r2SCAN predicts that Dy$_{12}$TiSi$_{11}$O$_{41}$ in Cm has a heat of formation of -3.49 eV per atom.
r2SCAN predicts that Mn3FeOs4 in Amm2 has a heat of formation of -0.03 eV per atom.